Simulation summary

| formula | functional | remark | Eth (thermochemical, 0 K) [eV] |
|---|---|---|---|
| gas-phase dissociative electron attachment e⁻ + GeCl3(OPh) → GeCl2(OPh)⁻ + Cl | ωB97M-V//ωB97X-D3(BJ) | not checked against measurements | 0.02 |